Calculated properties

optB88-vdW predicts that Mo2ReS8W [P3m1] ((0001) in-plane biaxial strain of +2%, no out-of-plane cell relaxation) has a net spin moment of 0.04 Bohr magnetons per atom. HSE06 hybrid DFT predicts that Ba2O6RuTa [P4/mmm] has a net spin moment of 0.11 Bohr magnetons per atom. DFT (PBE) predicts that O6Pb2RuZr [I4/m] has a net spin moment of 0.20 Bohr magnetons per atom. revPBE gives SrCoPO2 [P4/mmm] a net spin moment of 0.22 Bohr magnetons per atom. r2SCAN meta-GGA gives HfMn3Fe3SiGe5 [P2] (+1.6% biaxial strain in the (100) plane, other dimensions held) a net spin moment of 1.03 Bohr magnetons per atom. HSE06 hybrid DFT predicts that ordered Zr0.5Ti0.5Cl3 [P-31m] has a net spin moment of 0.00 Bohr magnetons per atom. DFT (PBEsol) predicts that MnNiP [P-62m] has a net spin moment of 0.74 Bohr magnetons per atom. DFT-LDA predicts that LaNdB8C4 [I4/mmm] (remark: not the ground state) has a net spin moment of 0.23 Bohr magnetons per atom. DFT (PBEsol) predicts that YFeO3 [R-3c] (on the lattice of YAlO3) has a net spin moment of 0.46 Bohr magnetons per atom. DFT (PBEsol) gives Lu2CoTiO6 [Fm-3m] a net spin moment of 0.09 Bohr magnetons per atom. r2SCAN meta-GGA predicts that Zr5Mn5Si6 [P31m] has a net spin moment of 0.83 Bohr magnetons per atom. AM05 gives CuMg2O4Zn [P4mm] (keeping the Mg2CdZnO4 lattice) a net spin moment of 0.00 Bohr magnetons per atom. DFT (PBE) predicts that Hf6Mn16GeSi6 [R3m] has a net spin moment of 0.29 Bohr magnetons per atom. DFT (PBE) predicts that CsCaMn4As4 [P4/mmm] has a net spin moment of 0.00 Bohr magnetons per atom. rVV10 gives AsBrNi2 [P3m1] (at 4 gigapascals) a net spin moment of 0.25 Bohr magnetons per atom. PBE+U predicts that FeO6SbV [P4_2nm] has a net spin moment of 0.44 Bohr magnetons per atom.